Computed values

We ran DFT-r2SCAN on cubic NbCaO₃ and found that its density of states within about 0.2 eV of the Fermi energy is 0.239 states/eV per atom, its G_H is 69.63 GPa, its Hill Young's modulus E_H is 186.5 GPa, its elastic constant C11 is 385.1 GPa, its elastic constant C12 is 97.95 GPa and its elastic constant C44 is 40.91 GPa.